Calculations on P on Si's site next to Ti on Hf's site in HfSiO4 (space group I41/amd) (charge 0, spin 1/2, about C2v symmetry, nucleus: Si with 4 O at 1.63 Å, 3.5 Å from the atom with the most spin, mean of 2 alike) with DFT-HSE06 (remark: the isotropic part lacks core polarization) yield an A$_{iso}$(²⁹Si) of -4.45 MHz and a ²⁹Si anisotropic HFCC A$_{aniso}$ (A∥ = A$_{iso}$ + 2A_aniso) of -0.59 MHz.
Calculations on Y on Hf's site next to interstitial Li in monoclinic HfO2 (space group P21/c) (charge +1, spin 1/2, about C1 symmetry) with DFT-HSE06 (remark: a lower, rearranged state exists) yield an integrated spin density summed over all Hf sites of -0.03 electrons, an integrated spin density summed over all Li sites of 0.00 electrons, an integrated spin density summed over all O sites of 1.04 electrons and an integrated spin density summed over all Y sites of 0.00 electrons.
Calculations on W incorporated on the In sublattice adjacent to a vacancy on the In sublattice (W$_{\mathrm{In}}$–V$_{\mathrm{In}}$) in bixbyite diindium trioxide (space group Ia$\bar{3}$, no. 206) (charge +1, spin 1/2, on the In site with 6 O at a mean 2.18 Å and the In site with 6 O at a mean 2.19 Å, about C1 symmetry, nucleus: In with 6 O at 2.10 to 2.27 Å, 2.22 Å from the atom with the most spin) with r2SCAN on HSE06 geometries (remark: this charge is never the stable one; the isotropic part lacks core polarization) yield an indium-115 isotropic HFC constant of -80.3 MHz and an anisotropic ¹¹⁵In hyperfine interaction constant b (A∥ = a + 2b) of -2.74 MHz.
Calculations on the Si-Si bond-breaking attack of OH⁻(aq) on the Si(SiH$_3$)F$_2$-SiH$_3$ cluster model of silicon (extra explicit waters: 6, etchant: 1 M, mechanism: associative) with r2SCAN-D4/SMD//B3LYP-D4 (remark: this method missed its lab check; the vibrations don't confirm a saddle) yield a G(TS2) − G(separated reactants) for the Si–Si bond-breaking step at 25 °C of -9.8 kJ/mol.
Calculations on a C atom (in C9H24HfN3; bonded to 3 H and N; one of 3 alike) of the adsorbed product of the step N-H* + Hf(NEtMe)4 → N-Hf(NEtMe)3* + HNEtMe on (101) surface of α-cristobalite SiO$_2$ with NH$_2$ at a coverage of 4.9 nm⁻² (adsorbate coverage of 0.61 per nm²) with r2SCAN ΔSCF on r2SCAN+rVV10 geometries (remark: not checked against measurements; one of several forms of this termination; the surface is metastable, as it has a lower form; the product may have lower forms) yield a core-level C 1s binding-energy shift relative to C bonded to 3 H and N in gaseous Hf(NEtMe)4, a mean over 4 such atoms of -1.04 eV, an initial-state part of the C 1s shift relative to C bonded to 3 H and N in gaseous Hf(NEtMe)4, a mean over 4 such atoms of -0.62 eV and a final-state relaxation contribution to the C 1s BE shift with respect to C bonded to 3 H and N in the gas-phase tetrakis(ethylmethylamido)hafnium molecule, averaged over 4 such atoms of -0.42 eV.
With HSE06-D3(BJ) on r2SCAN+rVV10 geometries, we obtain for one NO molecule on free-standing graphene with a single-ring six-atom vacancy cluster edged by 6 C-H groups (one H per rim carbon) (chemisorbed) (remark: bonds of the sheet break open; the molecule pulls one of the sheet's atoms from its place; one such state, which may not be the lowest) a total magnetic moment of 1 Bohr magnetons.
Calculations on Mo incorporated on the Ga sublattice (Mo$_{\mathrm{Ga}}$) in β-gallium sesquioxide (space group C2/m, no. 12) (at the Ga site with 6 O neighbors (average distance 2.00 Å), spin moment 0 μB in the +3 charge state and 1 μB in the +2 charge state, with the +3 charge state in a metastable structure) with DD-r2SCAN (remark: such values missed their lab check) yield a lattice relaxation energy in charge state +3, starting from the relaxed structure of charge state +2 of 1.14 eV, a Huang–Rhys factor S for relaxation in charge state +3 from the geometry of charge state +2 of 30, a ħΩ (charge +3, +3/+2 configuration coordinate) of 32 meV, a lattice relaxation energy in charge state +2, starting from the relaxed structure of charge state +3 of 1.21 eV, a Huang–Rhys factor S for relaxation in charge state +2 from the geometry of charge state +3 of 32 and a ħΩ (charge +2, +3/+2 configuration coordinate) of 32 meV.
Calculations on Ge incorporated on the Ga sublattice adjacent to a vacancy on the N sublattice (Ge$_{\mathrm{Ga}}$–V$_{\mathrm{N}}$) in wurtzite gallium mononitride (charge +1, spin 1/2, about C3v symmetry, nucleus: Ga with 4 N at 1.94 to 1.97 Å, 3.23 Å from the atom with the most spin, mean of 3 alike) with DFT-HSE06 yield an e²qQ/h for ⁶⁹Ga of 11.5 MHz, an EFG asymmetry parameter η of 0.05, a Voronoi spin population of the atom of 0.008 electrons, a PAW-sphere s spin population of the atom of 0.002 electrons, a N$_p$↑ − N$_p$↓ in the atom's PAW sphere of 0.005 electrons and a d contribution to the site's PAW-sphere spin magnetisation of 0.002 electrons.